ordered Sb2S0.5Te2.5, phosphorus at the tellurium position (site 3 of 3) in a sheet, on 1 of 10 sublattice sites; r²SCAN (remark: doubtful); substitution energy 1.11 eV
CdBe2SeS2 (#9); HSE06; mean distance from S to its 2 nearest neighbours 2.146 Å; mean distance from Se to its 2 nearest neighbours 2.206 Å
Tl3OAt (#194); EV93; mean electronic relative permittivity 7.565; long-wavelength refractive index (mean over directions) 2.750
Y2IrNi3 (#166), cobalt at the iridium position, on 1 of 4 sublattice sites; HSE06 (remark: doubtful: it includes the strain energy of another functional's geometry); substitution energy 1.16 eV
Pd2In3 (#164), lead at the indium position (6-fold site), with 3.7% lead; HSE06; density of states within about 0.4 eV of the Fermi level 0.233 states/eV per atom
Ti3Pt2PdZn2Al (Amm2), (010) surface, 12.8 Å film; r²SCAN; surface energy 2.26 J/m²
Cu3In (#139); HSEsol; density of states within about 0.4 eV of the Fermi level 0.222 states/eV per atom
WSnS4 (#164), phosphorus at the sulfur position (site 3 of 4), on 1 of 24 sublattice sites; r²SCAN+rVV10 (remark: doubtful); net spin moment of the cell 0.360 μB; largest spin moment on one atom 0.092 μB
MoVS3Se (#156), neutral vacancy on the sulfur sublattice (site 3 of 6), 36-atom host supercell; r²SCAN+D3(BJ); mean outward shift of the defect site's first shell of neighbours 0.450 Å; largest shift of a host atom 1.675 Å
MnAl4, thin film exposing the (110) face, ~9 Å thick ({210} of the parent cubic lattice), outermost Al replaced by Tl; optPBE-vdW; calculated band gap 0.00 eV
Hf2Pd2Au (Cmcm), (001) surface, 9.7 Å film; PBEsol; density of states within about 0.2 eV of the Fermi level 0.698 states/eV per atom
ordered CdSe0.25S0.5Te0.25 (#8); r²SCAN; volume 28.6 Å³ per atom
Sc3Ru3BP2 (#189); r²SCAN; formation energy -1.16 eV per atom
BaPd2P (#141), neutral interstitial oxygen atom, 32-atom host supercell; r²SCAN; largest shift of a host atom 0.499 Å
Nb4CoIr3Pb4 (#215); PBEsol; transverse speed of sound in a polycrystal 2.132 km/s; elastic Debye temperature 263.6 K
YTi2Pd9 (#123); rev-vdW-DF2; density of states within about 0.4 eV of the Fermi level 0.356 states/eV per atom
Cs2NbClI5 (#107), neutral vacancy on the chlorine sublattice, supercell size: 36 atoms, reference: pure elements; HSE06 (remark: doubtful: it includes the strain energy of another functional's geometry); formation energy 2.47 eV
V2HfMoO8 (#35), (010)-oriented surface, 10.0 Å thick; HSE06; work function 5.42 eV
orthorhombic perovskite ScVO3, (001)-oriented surface, 10.0 Å thick; r²SCAN; largest spin moment on one atom 1.591 μB
ordered Hf0.25Zr0.5Ti0.25S2 (#8), neutral hafnium-on-zirconium antisite defect (site 2 of 2), supercell size: 24 atoms, reference: pure elements; r²SCAN+D3(BJ); formation energy -0.05 eV
Cd3Hg3S4Se2 (#156); HSE06; calculated widest gap near the Fermi level 0.678 eV; calculated gap between filled and empty levels 0.678 eV
TeI4 (#2), selenium at the tellurium position, on 1 of 6 sublattice sites; rVV10; substitution energy 0.78 eV
Al3As2Sb (#1); r²SCAN; calculated widest gap near the Fermi level 1.329 eV; calculated gap between filled and empty levels 1.329 eV
In2AlAs3 (Cm), Cd substituting for Al, 1 in 5; r²SCAN (remark: doubtful); substitution energy 1.44 eV